Calculated properties

## 4H-Ag [P63/mmc], (11-20) surface, 8.6 Å film
r²SCAN+D3(BJ) results
work function: 4.11 eV
expt.: Ag (Fm-3m): work function 4.7 eV (photoelectric)

## CsAgCl2, (001) film, about 11 Å thick
DFT-r2SCAN results
electron affinity: 2.26 eV

## Ti₈C₂N (001) [C2/m, #12], slab thickness = 9.0 Å
DFT-r2SCAN results
surface energy: 1.97 J/m2

## MnFeNi₂ (110) [Pmmm, #47], slab thickness = 8.1 Å
MEAM (force field) results
remark: not the ground state
surface energy: 1.74 J/m2

## Zn₄SSeTe₂ [I-4, #82], neutral point defect V_{Te} (site 1 of 2), 32-atom host supercell
DFT-r2SCAN results
mean outward shift of the defect site's first shell of neighbours: -0.130 Å
largest shift of a host atom: 1.299 Å

## TiCu₂Al [Fm-3m, #225], point defect Hf_{Ti}, sublattice concentration 1/8
DFT-r2SCAN results
substitution energy: 0.00 eV

## SiAs2, neutral Si vacancy (site 1 of 2) in a sheet, 48-atom cell, As-rich
DFT-PBEsol results
defect formation energy: 2.24 eV

## SrPb₄Se₅ (010) [Immm, #71], slab thickness = 6.1 Å
DFT-HSE06 results
electron affinity: 2.79 eV